gas-phase reaction SnMe3(NHEt) → SnMe3(NH2) + C2H4; transition-state theory on ωB97M-V//PBE0-D3(BJ) (remark: not checked against measurements); decadic logarithm of k∞ in s⁻¹ at a temperature of 200 °C: -15.4; decadic logarithm of k∞ in s⁻¹ at a temperature of 300 °C: -10.4; decadic logarithm of k∞ in s⁻¹ at a temperature of 400 °C: -6.9
gas-phase reaction GaH2(NEtMe) → GaH2(NHMe) + C2H4; transition-state theory on CCSD(T)//PBE0-D3(BJ) (remark: not checked against measurements); decadic logarithm of k∞ in s⁻¹ at a temperature of 200 °C: -20.3; decadic logarithm of k∞ in s⁻¹ at a temperature of 300 °C: -14.4; decadic logarithm of k∞ in s⁻¹ at a temperature of 400 °C: -10.3